With r²SCAN, we obtain for substitutional Co on the Si site (CoSi) in 4H-SiC (P63mc) (polytype 4H, Si h-site, defect charge -2, spin 2S = 3) a Co-C bond length (3 nearest C atoms) of 2.00 Å, a spring constant along the Co–C axis for each of the 3 nearest C atoms of 7.1 eV/Å², a distance between Co and its 4th closest C neighbour of 2.01 Å and a bond-stretching force constant k between Co and its 4th closest C atom of 7.0 eV/Å².